Computed values

At the PBEsol+D3(BJ) level, Ba2Si3O8 (P21) (-0.75% biaxial strain in the (001) plane) (remark: doubtful) shows an orientationally averaged effective hole mass (harmonic average) of 4.610 mₑ.